Computed values

rev-vdW-DF2 gives AlI3 adsorbed on bare Cu(111) (coverage 1.14 per nm², intact) (remark: partly dissociated, with a bond stretched by over 18%) a shortest bond from adsorbate Al to surface Cu of 2.48 Å.